Simulation summary

[RPBE//rev-vdW-DF2] Al-terminated RuAl(100) with 9.3 Al per nm² preadsorbed plus adsorbed atomic H, surface cell area 1.07 nm² (remark: the same calculation in rev-vdW-DF2 missed its lab check on clean surfaces; the clean surface was searched harder than the layer): E_ads − E_ads(clean surface), positive if weaker = 0.23 eV
[rev-vdW-DF2] atomic Cl adsorbed on Si-terminated CoSi2(111) precovered with 3.4 (EtCp) per nm², 1.49 nm² cell (remark: this method missed its lab check on clean surfaces; the layer rearranges into a lower form than its reference; the clean surface's cell may differ in width): E_ads − E_ads(clean surface), positive if weaker = 0.29 eV
[rev-vdW-DF2] AlH(CH3)2 adsorbed on Al/Sc-terminated Al3Sc(111) precovered with 2.5 Me-amd per nm², 2.03 nm² cell, Me-amd: N,N'-dimethylacetamidinate (remark: this method missed its lab check on clean surfaces; an adsorbed state may be short-lived; the clean surface's cell may differ in width): E_ads − E_ads(clean surface), positive if weaker = 0.00 eV
[RPBE//rev-vdW-DF2] WCl6 on Si-terminated tetragonal WSi2(112) with 6.4 preadsorbed Cl atoms per nm², surface cell area 1.24 nm² (remark: the same calculation in rev-vdW-DF2 missed its lab check on clean surfaces; the surface itself rearranges; it may split as it lands; a ligand has nearly left the adsorbed molecule; an adsorbed state may be short-lived; the layer has a lower arrangement that the search missed; may include a further rebuilding of the surface): E_ads − E_ads(clean surface), positive if weaker = 1.81 eV
[optB88-vdW//rev-vdW-DF2] Ru(cyclo[CH2CHCHCHCHCH]) adsorbed on Ru(10-15) precovered with 13.3 O per nm², 1.35 nm² cell (remark: the same calculation in rev-vdW-DF2 missed its lab check on clean surfaces; an adsorbate's ring lies on the surface, and has nearly left its metal; the search may have missed a lower arrangement of the layer; it binds differently on the clean surface): E_ads − E_ads(clean surface), positive if weaker = 1.53 eV
[rev-vdW-DF2] AlH(CH3)2 on the Al/Co-terminated (110) surface of CoAl at an initial CH3 coverage of 6.6 nm⁻², surface cell area 0.91 nm² (remark: this method missed its lab check on clean surfaces; the layer rearranges into a higher form than its reference, and a lower one may exist; an adsorbed state may be short-lived; it may split as it lands): E_ads − E_ads(clean surface), positive if weaker = 0.80 eV
[optB88-vdW//rev-vdW-DF2] H adatom on Rh(111) at an hfac precoverage of 1.3×10¹⁴ cm⁻², 1.57 nm² cell, hfac: hexafluoroacetylacetonate (remark: the same calculation in rev-vdW-DF2 missed its lab check on clean surfaces; the clean surface's cell may differ in width): E_ads − E_ads(clean surface), positive if weaker = 0.02 eV
[optB88-vdW//rev-vdW-DF2] Ir(EtCp)(chd) adsorbed on Ir(111) precovered with 3.7 NH per nm², 1.61 nm² cell, chd: 1,3-cyclohexadiene (remark: the same calculation in rev-vdW-DF2 missed its lab check on clean surfaces; the layer has a lower arrangement that the search missed; the search may have missed a lower arrangement of the layer; it binds differently on the clean surface): E_ads − E_ads(clean surface), positive if weaker = 0.25 eV
[rev-vdW-DF2] SiH2Cl adsorbed on Ni/Si-terminated NiSi(111) precovered with 1.9 dmap per nm², 1.54 nm² cell, dmap: 1-dimethylamino-2-propoxide (remark: this method missed its lab check on clean surfaces; the layer has a lower arrangement that the search missed; the clean surface's cell may differ in width): E_ads − E_ads(clean surface), positive if weaker = 0.05 eV
[rev-vdW-DF2] SiH3N(CH3)2 adsorbed on Si-terminated NiSi2(111) precovered with 8.7 Cl per nm², 1.15 nm² cell (remark: this method missed its lab check on clean surfaces; the surface itself rearranges; it binds differently on the clean surface): E_ads − E_ads(clean surface), positive if weaker = 0.54 eV
[rev-vdW-DF2] SiH2I2 adsorbed on Si-terminated NbSi2(10-12) precovered with 13.7 Si per nm², 1.53 nm² cell (remark: this method missed its lab check on clean surfaces; an adsorbate has partly split; an adsorbed state may be short-lived; it may split as it lands; the layer has a lower arrangement that the search missed; it binds differently on the clean surface): E_ads − E_ads(clean surface), positive if weaker = 0.91 eV
[rev-vdW-DF2] MoO2Br2 on the (110) surface of molybdenum precovered with 3.6 C2H5 species per nm², surface cell area 1.12 nm² (remark: this method missed its lab check on clean surfaces; the layer rearranges into a higher form than its reference, and a lower one may exist; it may split as it lands): E_ads − E_ads(clean surface), positive if weaker = 0.67 eV
[rev-vdW-DF2] AlH(CH3)2 adsorbed on an aluminum-terminated Al3Ti(110) slab precovered with 15.0 fluorine atoms per nm², surface cell area 1.4 nm² (remark: this method missed its lab check on clean surfaces; the surface itself rearranges; an adsorbed state may be short-lived; the layer has a lower arrangement that the search missed; may include a further rebuilding of the surface; it binds differently on the clean surface): E_ads − E_ads(clean surface), positive if weaker = 0.51 eV
[r2SCAN+rVV10//rev-vdW-DF2] AlH(CH3)2 adsorbed on the CH3O-precovered Al-terminated Al3Ta(110) surface (8.6 CH3O/nm²), surface cell area 1.4 nm² (remark: the same calculation in rev-vdW-DF2 missed its lab check on clean surfaces; the surface itself rearranges; the layer rearranges into a higher form than its reference, and a lower one may exist; an adsorbed state may be short-lived; the layer has a lower arrangement that the search missed; it binds differently on the clean surface): E_ads − E_ads(clean surface), positive if weaker = 1.52 eV
[optB88-vdW//rev-vdW-DF2] SiH3N(CH3)2 adsorbed on a silicon-terminated Mo3Si(110) slab precovered with 14.8 fluorine atoms per nm², surface cell area 1.35 nm² (remark: the same calculation in rev-vdW-DF2 missed its lab check on clean surfaces; the surface itself rearranges; the layer rearranges into a lower form than its reference; an adsorbed state may be short-lived; it may split as it lands; may include a further rebuilding of the surface; it binds differently on the clean surface): E_ads − E_ads(clean surface), positive if weaker = 1.35 eV
[r2SCAN+rVV10//rev-vdW-DF2] NiCp(NO) adsorbed on Al/Ni-terminated NiAl(110) precovered with 12.8 Al per nm², surface cell area 0.94 nm² (remark: the same calculation in rev-vdW-DF2 missed its lab check on clean surfaces; the surface itself rearranges; it binds differently on the clean surface): E_ads − E_ads(clean surface), positive if weaker = -0.94 eV
[r2SCAN+rVV10//rev-vdW-DF2] Cu(Me-amd) adsorbed on Al-terminated θ-CuAl2(001) precovered with 6.2 C2H5 per nm², 1.46 nm² cell, Me-amd: N,N'-dimethylacetamidinate (remark: the same calculation in rev-vdW-DF2 missed its lab check on clean surfaces; the surface itself rearranges; the layer rearranges into a higher form than its reference, and a lower one may exist; an adsorbed state may be short-lived; the layer has a lower arrangement that the search missed): E_ads − E_ads(clean surface), positive if weaker = 1.52 eV
[r2SCAN+rVV10//rev-vdW-DF2] SiHI2 adsorbed on Si-terminated MnP-type RhSi(011) (axes b < a < c) precovered with 4.4 CH2CHCH2 per nm², surface cell area 1.58 nm² (remark: the same calculation in rev-vdW-DF2 missed its lab check on clean surfaces; the layer rearranges into a higher form than its reference, and a lower one may exist; an adsorbed state may be short-lived): E_ads − E_ads(clean surface), positive if weaker = 1.10 eV
[r2SCAN+rVV10//rev-vdW-DF2] Si2Cl6 adsorbed on the C6H6-precovered, Si-terminated C54-TiSi2(111) surface (1.7 C6H6/nm²), surface cell area 1.82 nm² (remark: the same calculation in rev-vdW-DF2 missed its lab check on clean surfaces; the clean surface's cell may differ in width): E_ads − E_ads(clean surface), positive if weaker = -0.18 eV
[RPBE//rev-vdW-DF2] SiH3SiHSiH3* on acac-precovered CoSi(100) (mixed Co–Si termination, 2.6 acac ligands/nm²), 1.56 nm² cell, acac: acetylacetonate (remark: the same calculation in rev-vdW-DF2 missed its lab check on clean surfaces; the clean surface's cell may differ in width): E_ads − E_ads(clean surface), positive if weaker = 2.00 eV
[RPBE//rev-vdW-DF2] SiH3SiH2SiH2 adsorbed on Ni-terminated δ-Ni2Si(100) (axes b < a < c) precovered with 13.4 Si per nm², 1.05 nm² cell (remark: the same calculation in rev-vdW-DF2 missed its lab check on clean surfaces; the surface itself rearranges; an adsorbate has partly split): E_ads − E_ads(clean surface), positive if weaker = 2.26 eV
[rev-vdW-DF2] Al(CH3)2Cl on the Al/Rh-terminated (110) surface of RhAl at an initial CH3 coverage of 7.9 nm⁻², surface cell area 1.01 nm² (remark: this method missed its lab check on clean surfaces; it binds differently on the clean surface): E_ads − E_ads(clean surface), positive if weaker = 1.03 eV
[rev-vdW-DF2] MoCl4 on Si-terminated tetragonal MoSi2(112) with 7.3 preadsorbed H atoms per nm², surface cell area 1.24 nm² (remark: this method missed its lab check on clean surfaces; it may split as it lands): E_ads − E_ads(clean surface), positive if weaker = 0.58 eV
[r2SCAN+rVV10//rev-vdW-DF2] IrCl(CO)3 on the Al/Ir-terminated (110) surface of IrAl at an initial CH3 coverage of 5.9 nm⁻², surface cell area 1.02 nm² (remark: the same calculation in rev-vdW-DF2 missed its lab check on clean surfaces; an adsorbed state may be short-lived; it may split as it lands): E_ads − E_ads(clean surface), positive if weaker = 0.27 eV